DFT results

We ran r2SCAN with half a core hole on an O atom (of a hydroxyl; neighbours Zn at 1.99 Å (which has 4 O), In at 2.18 Å (6 O), Zn at 2.31 Å (5 O); H at 0.978 Å; 0.98 Å from the defect) at interstitial H (charge +1; as a hydroxyl; nearest metals Zn at 2.3 Å, In at 2.5 Å, Zn at 2.6 Å, Ga at 2.6 Å and Zn at 2.8 Å) in amorphous InGaZnO4 (remark: such values missed their lab check; a learned potential made the glass) and found that its defect-induced shift of the same atom's O K-edge onset is 1.68 eV and its E_centroid(with defect) − E_centroid(without defect) for the same atom's O K-edge absorption is 1.22 eV.
We ran transition-state theory on ωB97M-V//PBE0-D3(BJ) with Lindemann falloff on the gas-phase reaction SiI2(CH3)2 → SiI2CH2 + CH4 (remark: this method missed its lab check on main-group rates) and found that its log10(k/s⁻¹) at 300 °C and 100 Pa N2 is -21.9.